Simulation summary

When AgGaAl₂ [P4/mmm] is calculated with r²SCAN, the Fermi-level density of states is 0.30 per eV per atom.